Calculated properties

r2SCAN+rVV10 gives the band of the torsion of OH bonded to Si (one mode per cell) at the reacting site before the step O-HfI3* + H → O-HfI2* + HI (earlier: HfI4 binds at O-H and loses I as HI) on (101) surface of α-cristobalite SiO2 with 4.9 Q³ silanols/nm² (slab model with a cell area of 1.6 nm²) (remark: not checked against measurements) a surface-normal component of the infrared intensity per cell of 0.1 km/mol.